| compound | symmetry | case | theory | defect's donor level, below the conduction-band bottom [eV] | defect's acceptor level, above the valence-band top [eV] | defect's deepest level, from the nearer band edge [eV] | formation energy of interstitial H⁺ at the valence-band top [eV] |
|---|---|---|---|---|---|---|---|
| SbTe2 | C2/m | interstitial H | r2SCAN+rVV10, against HSE06's band edges | 0.42 | 0.13 | 0.13 | 1.45 |